{"formula": "HfO2", "sg": "Pca21", "case": "W on Hf's site, net spin 1 μB at charge -5 and 0 μB at charge -6", "xc": "DD-r²SCAN", "remark": "one charge is never the lowest (negative U); the same atoms are lower as another defect; an unsure charge correction; such values missed their lab check", "optical ionization energy (vertical) for electron detrapping from charge -6 [eV]": 1.74, "vertical emission energy for recombination of a valence band hole with the defect in charge state -6 [eV]": 5.13}